DFT results

According to DFT-r2SCAN, Mg2WMo2O8 (Cmc21) has a crystallographic density D_x of 6.42 g/cm³, a signed distance to the hull of all other phases (positive above) of 3 meV per atom and an E_coh per atom of 5.93 eV per atom. According to DFT-r2SCAN, ClKO4SZn (P3) has a crystallographic density D_x of 2.62 g/cm³, a signed distance to the hull of all other phases (positive above) of 0 meV per atom and an E_coh per atom of 4.00 eV per atom. At the r²SCAN+rVV10 level, Bi2Se4Sn (R-3m) shows a crystallographic density D_x of 7.11 g/cm³, a signed distance to the hull of all other phases (positive above) of 10 meV per atom and an E_coh per atom of 3.21 eV per atom. At the DFT-r2SCAN level, LuN6ScW2 (Pc) shows a crystallographic density D_x of 9.82 g/cm³, a signed distance to the hull of all other phases (positive above) of 44 meV per atom and an E_coh per atom of 6.43 eV per atom. At the r²SCAN+rVV10 level, Bi2GeTe4 (P-3m1) shows a crystallographic density D_x of 6.87 g/cm³, a signed distance to the hull of all other phases (positive above) of 41 meV per atom and an E_coh per atom of 2.92 eV per atom. As measured, Bi2GeTe4 (hexagonal, R-3m) has a density of 7.54 g/cm³ (experimental density). At the r²SCAN+rVV10 level, BrClFRb (Cm) shows a crystallographic density D_x of 3.08 g/cm³, a signed distance to the hull of all other phases (positive above) of 35 meV per atom and an E_coh per atom of 2.68 eV per atom. At the DFT-r2SCAN level, F3GaLi (P-1) shows a crystallographic density D_x of 3.54 g/cm³, a signed distance to the hull of all other phases (positive above) of 27 meV per atom and an E_coh per atom of 4.22 eV per atom. At the DFT-r2SCAN level, φ-AgIn2 (I4/mcm) shows a crystallographic density D_x of 8.33 g/cm³, a signed distance to the hull of all other phases (positive above) of 19 meV per atom, an E_coh per atom of 2.60 eV per atom and a density of states at the Fermi level of 0.38 per eV per atom. According to DFT-r2SCAN, NaZn2Ga2 (I4/mmm) has a crystallographic density D_x of 5.18 g/cm³, an E_coh per atom of 2.03 eV per atom and a density of states at the Fermi level of 0.40 per eV per atom. According to DFT-r2SCAN, B10Ca3O30Sn12 (P-1) has a crystallographic density D_x of 4.00 g/cm³, a signed distance to the hull of all other phases (positive above) of 50 meV per atom and an E_coh per atom of 5.66 eV per atom. At the r²SCAN+rVV10 level, In3Sr (I4/mcm) shows a crystallographic density D_x of 6.48 g/cm³, a signed distance to the hull of all other phases (positive above) of 86 meV per atom, an E_coh per atom of 2.87 eV per atom and a density of states at the Fermi level of 0.44 per eV per atom. According to r²SCAN+rVV10, MoO4Sn (P213) has a crystallographic density D_x of 4.95 g/cm³, a signed distance to the hull of all other phases (positive above) of 134 meV per atom and an E_coh per atom of 5.37 eV per atom. According to DFT-r2SCAN, MoP4V3 (P63/mmc) has a crystallographic density D_x of 5.48 g/cm³, a signed distance to the hull of all other phases (positive above) of -1 meV per atom, an E_coh per atom of 5.02 eV per atom and a density of states at the Fermi level of 0.36 per eV per atom. According to DFT-r2SCAN, ZnSc2O4 (Fd-3m) has a crystallographic density D_x of 4.38 g/cm³, a signed distance to the hull of all other phases (positive above) of 41 meV per atom and an E_coh per atom of 6.17 eV per atom. According to DFT-r2SCAN, Al4Ba (I4/mmm) has a crystallographic density D_x of 3.45 g/cm³, a signed distance to the hull of all other phases (positive above) of -106 meV per atom, an E_coh per atom of 3.56 eV per atom and a density of states at the Fermi level of 0.23 per eV per atom. In the lab, it shows a density of 3.54 g/cm³ (X-ray density). According to DFT-r2SCAN, La3NpO8 (Pm-3m) has a crystallographic density D_x of 7.64 g/cm³, a signed distance to the hull of all other phases (positive above) of 70 meV per atom and an E_coh per atom of 6.61 eV per atom. According to DFT-r2SCAN, MgNa2Si (P63/mmc) has a crystallographic density D_x of 1.74 g/cm³, a signed distance to the hull of all other phases (positive above) of 5 meV per atom and an E_coh per atom of 2.22 eV per atom. According to DFT-r2SCAN, BHg3O3 (R-3) has a crystallographic density D_x of 9.02 g/cm³, a signed distance to the hull of all other phases (positive above) of 29 meV per atom and an E_coh per atom of 3.38 eV per atom. According to vdW-DF-cx, KInBr2 (Pmmn) has a crystallographic density D_x of 3.67 g/cm³ and a signed distance to the hull of all other phases (positive above) of 32 meV per atom. According to r²SCAN+rVV10, MgGaF3 (R3m) has a crystallographic density D_x of 3.95 g/cm³, a signed distance to the hull of all other phases (positive above) of 194 meV per atom and an E_coh per atom of 4.42 eV per atom. At the DFT-r2SCAN level, CaF4OTi (P21/c) shows a crystallographic density D_x of 3.08 g/cm³, a signed distance to the hull of all other phases (positive above) of 9 meV per atom and an E_coh per atom of 5.72 eV per atom. According to r²SCAN+rVV10, Se4SnZn2 (I-4) has a crystallographic density D_x of 5.35 g/cm³, a signed distance to the hull of all other phases (positive above) of 27 meV per atom and an E_coh per atom of 3.16 eV per atom. At the r²SCAN+rVV10 level, Br4I2Pb3 (P-3m1) shows a crystallographic density D_x of 5.88 g/cm³, a signed distance to the hull of all other phases (positive above) of 28 meV per atom and an E_coh per atom of 2.94 eV per atom. According to DFT-r2SCAN, B2 PtSc has a crystallographic density D_x of 11.25 g/cm³, a signed distance to the hull of all other phases (positive above) of 15 meV per atom, an E_coh per atom of 6.16 eV per atom and a density of states at the Fermi level of 0.54 per eV per atom.